Calculated properties

[r2SCAN] trigonal Hg₂Zn₄S₅Se [P3m1], neutral antisite sulfur on the mercury sublattice (S_Hg) (site 1 of 2), simulation box of 36 atoms: theoretical largest spacing between adjacent energy levels near the Fermi level = 1.094 eV, theoretical highest occupied to lowest unoccupied eigenvalue gap = 1.094 eV